Simulation summary

| Crystal | Symmetry | Theory | Result | experiment |
|---|---|---|---|---|
| β-Sb2Te3 | C2/m | r²SCAN+rVV10 | formation energy per atom -0.1 eV atom⁻¹ | Sb2Te3 (rhombohedral, R-3m): formation enthalpy = -56.5 kJ/mol (298 K) |
| K$_{4}$SrP$_{2}$S$_{8}$ | Ibam | r²SCAN+rVV10 shifted to the HSE06 gap | long-wavelength index of refraction 2.01; high-frequency dielectric constant ε$_{∞}$ 4.05; real refractive index (589 nm) 2.08; double refraction at long wavelengths 0.043; birefringence at 589 nm 0.055; reciprocal dispersive power 22 | - |
| Heusler LaAu$_{2}$In | Fm$\bar{3}$m | DFT (r2SCAN) | number of 5s electrons per indium atom in filled states 1.3; DOS-weighted average of E − E$_{F}$ over occupied In 5s states -5.34 eV; number of 5p electrons per indium atom in filled states 2.2; DOS-weighted average of E − E$_{F}$ over occupied In 5p states -2.56 eV | - |
| TlZnBe$_{3}$F$_{9}$ | P$\bar{6}$c2 | DFT (r2SCAN) | number of 2p electrons per fluorine atom in filled states 5.6; occupied F 2p band centre relative to the VBM -3.10 eV | - |
| C$_{3}$H$_{9}$BF$_{3}$P | P2$_{1}$/m | r²SCAN+rVV10 shifted to the HSE06 gap | energy at which direct absorption first reaches 1 per micrometre 8.22 eV; theoretical onset energy in excess of the band gap E$_{g}$ 0.46 eV; energy at which direct absorption first reaches 10 per micrometre 8.28 eV; 589 nm absorption coefficient due to k-conserving transitions 0.00 per μm; ideal solar cell efficiency for a 0.5 μm thick absorber with direct absorption only 0.0 % | - |
| Hf3PdZn2 | P4mm | DFT (r2SCAN) | NN Pd–Zn separation 2.72 Å; NN Hf–Pd separation 2.80 Å; NN Hf–Zn separation 2.86 Å | - |
| C$_{14}$H$_{14}$O$_{2}$S$_{2}$ | P$\bar{1}$ | r²SCAN+rVV10 | electron m* at 4° relative to [101] 3.8 mₑ; electron m* at 19° relative to [1$\bar{1}$$\bar{1}$] 10 mₑ; electron m* at 29° relative to [110] 19 mₑ | - |
| Rb$_{2}$CuBrCl$_{3}$ | Aea2 | r²SCAN+U+rVV10 | ⟨V$_{Bader}$⟩(Rb) 27.8 Å^3; ⟨V$_{Bader}$⟩(Cu) 11.0 Å^3; ⟨V$_{Bader}$⟩(Br) 40.9 Å^3; ⟨V$_{Bader}$⟩(Cl) 29.6 Å^3 | - |
| Ti$_{4}$C$_{3}$P | P6$_{3}$/mmc | DFT (r2SCAN) | interband part of Im ε(ω) at a photon energy of 3 eV 15; interband part of Im ε(ω) at a photon energy of 5 eV 11 | - |
| MoPt$_{2}$Cu | P4/mmm | DFT (r2SCAN) | number of 4d electrons per molybdenum atom in filled states 5.1; DOS-weighted average of E − E$_{F}$ over occupied Mo 4d states -3.07 eV; number of 5d electrons per platinum atom in filled states 8.9; DOS-weighted average of E − E$_{F}$ over occupied Pt 5d states -3.94 eV; number of 3d electrons per copper atom in filled states 9.7; DOS-weighted average of E − E$_{F}$ over occupied Cu 3d states -2.40 eV | - |
| SrPdTeO$_{6}$ | P312 | r²SCAN+SOC | spin splitting ΔE$_{VB}$ 94 meV; SOC-induced conduction-band spin splitting 10 meV | - |
| CuCNH$_{2}$S$_{2}$ | P2$_{1}$2$_{1}$2$_{1}$ | DFT (r2SCAN) | average electron effective mass 1.80 mₑ | - |
| Hf$_{5}$ZnSb$_{3}$ | P6$_{3}$/mcm | DFT (r2SCAN) | number of 5d electrons per hafnium atom in filled states 3.4; DOS-weighted average of E − E$_{F}$ over occupied Hf 5d states -2.38 eV; number of 3d electrons per zinc atom in filled states 9.9; DOS-weighted average of E − E$_{F}$ over occupied Zn 3d states -7.60 eV; number of 5s electrons per antimony atom in filled states 1.4; DOS-weighted average of E − E$_{F}$ over occupied Sb 5s states -10.74 eV | - |
| CaLaAu$_{3}$ | Cmcm | DFT (r2SCAN) | interband part of Im ε(ω) at a photon energy of 3 eV 5.3; interband part of Im ε(ω) at a photon energy of 5 eV 6.2 | - |
| Mn$_{2}$RhI$_{6}$ | C2/m | hybrid DFT (HSE06) | theoretical direct gap E$_{g}$^dir 1.08 eV | - |
| Ru$_{2}$TiAl | P4/mmm | DFT (r2SCAN) | Drude plasma frequency 5.11 eV; root-mean-square Fermi velocity 4.69 ×10⁵ m/s; ρλ 10.2 ×10⁻¹⁶ Ω m²; lowest Drude plasma frequency 4.51 eV; plasma frequency along the direction where it is highest 5.38 eV; figure of merit ρλ along the optimal transport axis 9.65 ×10⁻¹⁶ Ω m² | - |
| Zr$_{2}$Au$_{6}$In | C2/m | DFT (r2SCAN) | single-crystal elastic constant C11 238 GPa; single-crystal elastic constant C12 95.2 GPa; single-crystal elastic constant C13 119 GPa; single-crystal elastic constant C22 209 GPa; single-crystal elastic constant C23 92.4 GPa; single-crystal elastic constant C33 242 GPa | - |
| Cd(SH)2 | P-1 | r²SCAN+rVV10 | average electron effective mass 0.31 mₑ | - |
| ScNi$_{4}$Al$_{8}$ | I4/mmm | DFT (r2SCAN) | number of 3d electrons per scandium atom in filled states 2.0; DOS-weighted average of E − E$_{F}$ over occupied Sc 3d states -2.16 eV; number of 3d electrons per nickel atom in filled states 8.9; DOS-weighted average of E − E$_{F}$ over occupied Ni 3d states -2.49 eV; number of 3p electrons per aluminum atom in filled states 2.3; DOS-weighted average of E − E$_{F}$ over occupied Al 3p states -4.20 eV | - |
| BaCuF$_{6}$ | P$\bar{1}$ | DFT (r2SCAN) | effective hole mass m$_{h}$ parallel to [1$\bar{1}$$\bar{1}$] 3.1 mₑ; m$_{h}$* at 8° from [110] 34 mₑ | - |
| Ba$_{2}$CuZrTe$_{5}$ | Cmc2$_{1}$ | r²SCAN+rVV10 | Ba 5d partial density of states at the Fermi level per eV per Ba atom 0.069; Cu 3d partial density of states at the Fermi level per eV per Cu atom 0.42; Zr 4d partial density of states at the Fermi level per eV per Zr atom 0.24; Te 5s partial density of states at the Fermi level per eV per Te atom 0.003; Te 5p partial density of states at the Fermi level per eV per Te atom 0.53 | - |
| KLa$_{2}$NbO$_{6}$ | C2/m | r²SCAN shifted to the HSE06 gap | n at 589 nm along the indicatrix axis 29° from the crystallographic c axis 1.98; index of refraction for b-polarized light (589 nm) 2.01; refractive index n at 13° from [100] (λ = 589 nm) 2.01 | - |
| NpMoC$_{2}$ | Pnma | DFT (r2SCAN) | magnitude of the spin contribution to the neptunium magnetic moment in the presence of SOC 2.29 μ_B | - |
| Sr$_{3}$Sn$_{2}$N$_{2}$ | I4/mmm | DFT (r2SCAN) | average interband ε₂ between 800 and 2500 nm 10 | - |